DFT results

RPBE gives a neutral Nb interstitial in Y2TaNbO8 (C2) (24-atom cell, from the pure elements) (remark: doubtful: it includes the strain energy of another functional's geometry) a defect formation enthalpy ΔHf of 4.37 eV.
vdW-DF-C09 predicts that a neutral La-on-Y antisite (site 1 of 2) in LaY3P4 (I4/mmm) (32-atom cell, from the pure elements) (remark: doubtful: it includes the strain energy of another functional's geometry) has a defect formation enthalpy ΔHf of 0.23 eV.
DFT (PBE) predicts that neutral In on the P site in AlInP2 (No. 115) (supercell size: 32 atoms, reference: pure elements) (remark: doubtful: it includes the strain energy of another functional's geometry) has a defect formation enthalpy ΔHf of 3.69 eV.
DFT-LDA predicts that neutral K on the Rb site (site 1 of 2) in Au2K3Rb3O2 (No. 115) (supercell size: 30 atoms, reference: pure elements) (remark: doubtful: it includes the strain energy of another functional's geometry) has a defect formation enthalpy ΔHf of 0.05 eV.
DFT (PBEsol) predicts that the neutral Al self-interstitial in AlGa2InSb4 (No. 160) (supercell size: 32 atoms, reference: pure elements) (remark: doubtful) has a defect formation enthalpy ΔHf of 1.13 eV.
rev-vdW-DF2 predicts that neutral Se on the Ge site in SnGeSe4 (No. 10) (+1.5% biaxial strain in the (100) plane (hexagonal {0001}), 24-atom supercell, referenced to the pure elements) (remark: doubtful: it includes the strain energy of another functional's geometry) has a defect formation enthalpy ΔHf of 0.72 eV.
rVV10 gives a neutral S-on-Ge antisite (site 2 of 3) in SnGe3SSe3 (Pm) (32-atom cell, from the pure elements) a defect formation enthalpy ΔHf of 1.48 eV.
DFT (PBE) predicts that a neutral vacant Ga site (next to 1 Ga and 3 Se) in a sheet of Ga2TeSe (supercell size: 64 atoms, reference: pure elements) has a defect formation enthalpy ΔHf of 2.44 eV.
PET-OMAD-S (machine-learned potential) predicts that neutral Ge on the Sn site in SnSi3CGe3 (No. 156) (supercell size: 32 atoms, reference: pure elements) has a defect formation enthalpy ΔHf of 0.46 eV.
MACE-MPA-0 (machine-learned potential) gives a neutral vacant Nb site (next to 3 S and 3 Se) in Nb2SSe3 (No. 156) (supercell size: 24 atoms, reference: pure elements) (remark: doubtful: it includes the strain energy of another functional's geometry) a defect formation enthalpy ΔHf of 4.69 eV.
rev-vdW-DF2 gives neutral Se on the S site in PdPtSe2S2 (No. 14) (supercell size: 24 atoms, reference: pure elements) a defect formation enthalpy ΔHf of 0.21 eV.
r2SCAN meta-GGA gives the neutral O self-interstitial in AlInMgO4 (No. 160) (supercell size: 28 atoms, reference: pure elements) (remark: doubtful: it includes the strain energy of another functional's geometry) a defect formation enthalpy ΔHf of 1.90 eV.
DFT (PBE) predicts that neutral Al on the As site in Al2AsSb (No. 115) (supercell size: 32 atoms, reference: pure elements) (remark: doubtful: it includes the strain energy of another functional's geometry) has a defect formation enthalpy ΔHf of 2.98 eV.
rev-vdW-DF2 predicts that neutral Si on the Ti site in TiSiC2 (No. 160) (supercell size: 28 atoms, reference: pure elements) (remark: doubtful: it includes the strain energy of another functional's geometry) has a defect formation enthalpy ΔHf of 0.07 eV.
SevenNet-0 (machine-learned potential) predicts that neutral Zr on the Ge site in HfZrGeTiO8 (No. 82) (supercell size: 60 atoms, reference: pure elements) has a defect formation enthalpy ΔHf of -4.06 eV.
PBE+D4 predicts that neutral Al on the Ga site (site 1 of 2) in AlGaInAs3 (No. 6) (supercell size: 24 atoms, reference: pure elements) (remark: doubtful: it includes the strain energy of another functional's geometry) has a defect formation enthalpy ΔHf of -0.26 eV.